{"formula": "MgLu2GeO6", "sg": "R3", "xc": "PBEsol", "CBM effective mass [m₀]": 0.41}